We ran r2SCAN meta-GGA on Co3In4 (space group R-3m) and found that its calculated energy gap is 0.00 eV.